DFT results

(0001)-oriented β-Si3N4 with surface concentrations of 6.0 × 10¹⁴ NH2/cm² and 6.0 × 10¹⁴ NH/cm², C atom (in a molecule with no bond to the surface; bonded to N and 3 C; one of 2 alike) of intact adsorbed SiH2(NHtBu)2, θ = 0.67 nm⁻² by r2SCAN+rVV10 → carbon–nitrogen bond length 1.47 Å, minimum bond distance r_min(C–C) 1.52 Å, length of the longest carbon–carbon bond 1.53 Å, vertical offset Δz from the highest non-H atom of the pre-adsorption surface 3.5 Å
(2×2)-O/Ru(0001) (0.25 ML, hcp hollow), C atom (bonded to N and 3 C; one of 2 alike) of intact adsorbed SiH2(NHtBu)2, θ = 0.57 nm⁻² by r2SCAN+rVV10 (remark: at best metastable, as a reacted form is lower) → carbon–nitrogen bond length 1.48 Å, C–C bond length 1.53 Å, vertical offset Δz from the highest non-H atom of the pre-adsorption surface 2.9 Å
HfO2(-111) (monoclinic, hydroxylated, 2.3 terminal OH nm⁻² + 2.3 bridging OH nm⁻²), C atom (bonded to N and 3 C) of intact adsorbed tBuNH2, θ = 0.76 nm⁻² by r2SCAN+rVV10 → carbon–nitrogen bond length 1.50 Å, minimum bond distance r_min(C–C) 1.52 Å, length of the longest carbon–carbon bond 1.53 Å, vertical offset Δz from the highest non-H atom of the pre-adsorption surface 1.8 Å
alpha-Al2O3, N–C defect pair (NO–CO), charge state +2, C1 symmetry by PBEsol at r2SCAN's lattice → C–N bond length at the defect 1.409 Å